Simulation summary

PET-MAD-S 1.6+D3(BJ) (machine-learned potential) gives At8Cd3Mg (I-42m) an enthalpy of formation of -0.76 eV atom⁻¹.